First-principles data

hydroxylated α-cristobalite SiO2(101) (single silanols, 4.9 OH/nm²), band of the O-H stretch of hydrogen-bonded OH bonded to Si (the higher in wavenumber of 2 such; one mode per cell) at the reacting site after the step O-H* + SiMe2(NMe2)2 → O-SiMe2(NMe2)* + HNMe2, simulation cell of 1.6 nm² by r²SCAN+rVV10 (remark: such values missed their lab check in r2SCAN+rVV10; the product may have lower forms) => harmonic wavenumber 3554 cm-1, harmonic wavenumber with D in place of H 2590 cm-1
clean Si(001)-(2×1) surface, band of the antisymmetric Ge-H stretch of GeH2 bonded to Ge (one mode per cell) at the reacting site after the step Ge2H6(g) → Ge2H5* + H* (at neighbouring atoms of two dimers in one row (bare Si and bare Si)), simulation cell of 2.4 nm² by PBEsol (remark: the product may have lower forms) => harmonic wavenumber 2108 cm-1
4H-SiC, complex formed by carbon-site nitrogen and the hydrogen interstitial, 4H polytype, charge 0, Cs symmetry, local vibrational mode: the 4th highest of 4, in a phonon gap by r²SCAN (remark: its lab check passed, but had no case like this) => harmonic wavenumber 686 cm-1, harmonic wavenumber (¹⁵N in place of ¹⁴N at the defect's N) 670 cm-1
monoclinic HfO2 (P21/c), C on O's site next to Zr on Hf's site, charge +3, at a 3-fold site of O, C1 symmetry, local vibrational mode: the highest of 2 by RPBE at r²SCAN's lattice (remark: its lab check passed, but had no case like this) => harmonic wavenumber 1014 cm-1
β-Si3N4(0001) with 6.0 NH2 and 6.0 NH per nm², band of the scissor of NH2 bonded to Si (7 modes per cell) at the reacting site before the step N-H* + MoCl5 → N-MoCl4* + HCl, 1.5 nm² cell by PBEsol (remark: such values missed their lab check in r2SCAN+rVV10) => harmonic wavenumber (intensity-weighted mean) 1445 cm-1